Compound & Symmetry & Case & Functional & Remark & Result \\
\hline
asymmetric 26.5° grain boundary (7 -12 4)/(-13 -6 2) (Σ19) in CsCl-type NiAl & - & - & PBEsol + Landauer transport & the same calculation in r2SCAN missed its lab check on pure metals' clean boundaries; a form of nearly equal energy has another resistance & area-normalized resistance 0.438 fΩ m²; ⟨R⟩ for electrons impinging from the (7 -12 4) grain 31.8 %; ⟨R⟩ for electrons impinging from the (-13 -6 2) grain 30.5 %; G/A (Landauer) 0.7114 ×10¹⁵ S/m² \\
CH3C-covered Si-terminated TiSi(210) surface (cell axes b < c < a) & - & surface cell area 0.97 nm² & rev-vdW-DF2 & not checked against measurements & adsorbate formation energy averaged over the layer, 7.2 nm⁻², with chemical potentials set by CH4(g) and H2(g) 1.99 eV; adsorbate formation energy averaged over the layer, 8.2 nm⁻², with chemical potentials set by CH4(g) and H2(g) 2.04 eV \\
V_O with 2 added H near the a-Al2O3/a-InGaZn4O7 interface & - & a-Al2O3 side of interface 1, d = 0.1 Å & HISS & one site in one model; a nearby site is lower; a lower state of another sort isn't counted; a lower structure may be missing; the passivant doesn't stay bonded at the defect; not checked against measurements & defect passivation energy, H2 molecule reference, mid-gap Fermi level of amorphous InGaZn4O7 (negative = energy released) -2.15 eV \\
an O vacancy holding one H in amorphous In-Zn oxide (In:Zn = 1:2) & - & mean over sites & HSE06 + transition-state theory with r²SCAN prefactors & a learned potential made the glass; not checked against measurements; in r2SCAN it would probably ionise first at some sites & lg(k/s⁻¹) for the lowest-barrier H jump from metal to metal at 100 °C in charge state +1 -8.5; lg(k/s⁻¹) for the lowest-barrier H jump from metal to metal at 250 °C in charge state +1 -2.2; lg(k/s⁻¹) for the lowest-barrier H jump from metal to metal at 400 °C in charge state +1 1.3 \\
WC-type TaN & - & diffusion of the O_N-V_N complex, path: the lowest for long-range travel within one plane & r2SCAN & a rival form or path lies close; a doubtful electronic state; not checked against measurements & lowest eigenvalue of the saddle-point elastic dipole tensor relative to the orientation-averaged ground state (positive for lattice expansion) -0.1 eV; intermediate principal component of the activation elastic dipole, saddle point minus orientation-averaged ground state (positive if it expands the crystal) 6.2 eV; max. principal value of the migration dipole tensor, transition state minus orientational average of the ground state (> 0 for expansion) 11.5 eV \\
a-InGaZnO4 at a low density of 5.53 g/cm³ & - & Ga atom (bonded to 4 O; 2.79 Å from the defect) at an O vacancy holding one H (charge -1; as H on metal; the missing O was bonded to 1 In, 1 Ga and 1 Zn; nearest metals Ga at 1.8 Å, Zn at 1.9 Å, In at 2.6 Å, Ga at 2.8 Å and Ga at 3.4 Å) & LAK on r²SCAN geometries & such values missed their lab check; a learned potential made the glass; metals trap two of the electrons, and in HSE06 such forms are almost never as stable as charge +1 & C_Q (e²qQ/h) of ⁷¹Ga -16.0 MHz \\
amorphous SiO2 with OH (rearranged, 1.4 HF adsorbed per nm²) & - & 1.45 nm² surface cell & r²SCAN+rVV10 & a rebuilt layer, which a real surface needn't reach; one patch of a glass that a learned potential made & number of cleaved back bonds in the supercell 1 \\
gas-phase RhCl3 + AlI3 ligand-exchange product complex before dissociation into RhCl2I and AlClI2 & - & singlet spin state & ωB97X-D3(BJ) & - & r(Rh–Cl) of the scissile bond 2.55 Å; Mayer bond order (MBO) of the Rh–Cl bond cleaved during the reaction 0.41; r(Al–I) of the scissile bond 4.68 Å; Mayer bond order (MBO) of the Al–I bond cleaved during the reaction 0.00; distance between the Rh and I atoms that become bonded in the reaction 2.50 Å; Mayer bond order of the new Rh–I bond made by the reaction 1.11 \\
PtSe2 bilayer with antiparallel layers shifting laterally from AbC AcB to AbC BaC stacking order & - & under -2% biaxial strain, stacking listed bottom to top, anions in uppercase & r²SCAN+rVV10 & not checked against measurements & γ_DW (shear, Frenkel-Kontorova) 0.829 eV/nm; tensile DW energy (FK model) 1.405 eV/nm; width of a tensile stacking boundary according to the Frenkel-Kontorova model 5.55 nm \\
Si(100)-(2×1), with one NH2 and one H on each dimer, and every NH2 on the same side of the row & - & recoil ejection of Si(NH2) from the surface, Si(NH2) with 3 Si-Si bonds to the surface given 8.5 eV of translational energy straight out along the normal, its Si starting 2.25 Å under the highest atom, single run in a 1.18 nm² cell at 0 K & r²SCAN molecular dynamics & - & local moment μ(Si(NH2)) (within atomic spheres, t = 8.71 fs) 0.00 μ_B; local moment μ(Si(NH2)) (within atomic spheres, t = 17.71 fs) 0.00 μ_B; local moment μ(Si(NH2)) (within atomic spheres, t = 29.71 fs) 0.18 μ_B; local moment μ(Si(NH2)) (within atomic spheres, t = 44.71 fs) 0.00 μ_B; local moment μ(Si(NH2)) (within atomic spheres, t = 62.31 fs) 0.00 μ_B; local moment μ(Si(NH2)) (within atomic spheres, t = 82.21 fs) 0.00 μ_B \\
gas-phase dissociation BCl3(NHMe2)⁺ (in loosely held pieces) → BCl3⁺ + HNMe2 & - & - & ωB97M-V//ωB97X-D3(BJ) & not checked against measurements & ΔE of dissociation at 0 K 3.57 eV \\
ZrN & Fm-3m & free-standing 0.44 nm diameter [111] nanowire, 10 atoms per repeat, as Zr5N5 & RPBE on rescaled r²SCAN geometries & not checked against measurements & E − E_bulk per atom at 0 K 1.574 eV atom⁻¹; energy relative to bulk, normalised to the nominal surface area (T = 0 K) 2.27 J m-2 \\
bcc Mo Σ11 (332)[1-10] symmetric tilt grain boundary containing B & - & solute coverage of one atom per 0.93 nm² & r2SCAN & only its sign was checked against measurements & solute-induced change in the work of separation per solute atom in the Rice-Wang model, lowest-energy site on either fracture surface (negative = embrittling) 0.31 eV; change in work of separation per unit area (solute at its most stable site on either fracture surface) 0.05 J m-2 \\
CH3NH* fragmentation step giving CH3* + NH* on an Rh(111) slab & - & - & RPBE//rev-vdW-DF2 & not checked against measurements & ΔE_rxn (species adsorbed separately) -0.01 eV \\
wurtzite GaN with 16.7% Ca and 16.7% Ti on the cation sublattice & - & cell relaxed to zero stress, single Ga32Ca8Ti8N48 SQS, all units switched together via the layered hexagonal phase & r²SCAN+rVV10 & this method missed its lab check; real films switch at far lower fields & E_c,int from the path's maximum slope, forward direction 26.7 MV/cm; E_c (intrinsic, max. path slope, backward) 26.5 MV/cm \\
otherwise H-terminated 4H-SiC(11-20) & - & cell's unreacted Si-H bonds (4, held in place) around the step SiH4(g) → SiH3* + H* (at two bonded surface atoms (bare Si and bare C)), cell area 1.1 nm² & PBEsol Born charges & not checked against measurements; the product may have lower forms; rough, from few k-points & sum of the infrared intensities of their stretching vibrations after the step, for light polarized along the surface normal 73 km/mol \\
cubic AlAgLi2 & No. 216 & - & RPBE & not checked against measurements & squared Drude plasma energy 54.4 eV² \\
gaseous AlCl2(OH) & - & name: dichloro(hydroxo)aluminium & binary-encounter-Bethe (BEB) theory on Hartree-Fock orbitals with an ωB97M-V threshold & not checked against measurements & maximum total ionisation cross section by electron impact 9.96 Å²; electron energy at the peak of the ionisation cross section 75 eV \\
aqueous reaction HfF3-OSi(OH)3 + HF (Hf–O cleavage, Hf silicate cluster model) & - & microsolvated by 3 extra waters, 1 mol/L etchant, metal binds the entering ligand first & LC-ωPBE-D3(BJ)/SMD//B3LYP-D4 & this method missed its lab check; in ωB97M-V/SMD it lies below a neighboring minimum, so is no barrier from that side; includes the metal's uptake of water; the metal may hold too few waters; forms with a further bridge, which can be much lower, were left out & Gibbs energy ΔG of transition state 2 (transfer of hydrogen) relative to the infinitely separated reactants at 25 °C -39.7 kJ mol⁻¹; free energy of the H-transfer transition state TS3 relative to the isolated reactants at 25 °C -78.5 kJ mol⁻¹ \\
intermediate in the aqueous cleavage of the Si-O bond of Si(OH)3-OPO(OH)2 (a cluster model of phosphosilicate glass) by F⁻ & - & 3 further explicit waters, etchant at 1 mol/L, associative path; at this point: adduct & B3LYP-D4/C-PCM & - & length of the Si–O bond to the leaving group 1.803 Å; Si–F bond distance (new bond) 1.723 Å; ∠(new bond, bond to LG) 176 ° \\
an isolated pair of neutral Be and Zn atoms & - & lowest electronic state found, relative to the separate atoms & scalar-relativistic MP2 & not checked against measurements & interatomic potential energy U(r) at r = 1.4 Å 6.374 eV; interatomic potential energy U(r) at r = 1.5 Å 4.635 eV; interatomic potential energy U(r) at r = 1.6 Å 3.434 eV; interatomic potential energy U(r) at r = 1.8 Å 1.986 eV; interatomic potential energy U(r) at r = 2 Å 1.103 eV; interatomic potential energy U(r) at r = 2.4 Å 0.139 eV \\
the gas-phase dissociative ionization e⁻ + AlF3(SMe2) → AlF2(SMe2) + F⁺ + 2 e⁻ & - & - & r²SCAN-D4//ωB97X-D3(BJ) & not checked against measurements & thermodynamic energy threshold E_thr at 0 K 24.40 eV \\
Ni & - & Fe_Ni center & RPBE & this method missed its lab check & diagonal component of the isotropic elastic dipole tensor, P_11 = P_22 = P_33 (positive for lattice expansion) 1.0 eV \\
H-transfer step from adsorbed BH3 to the Ru(10-11) surface, BH3* → BH2* + H* & - & - & optB88-vdW//rev-vdW-DF2 & the same calculation in rev-vdW-DF2 missed its lab check & activation energy from the adsorbed reactant 0.24 eV; E_TS − E(gas-phase reactant) -2.55 eV \\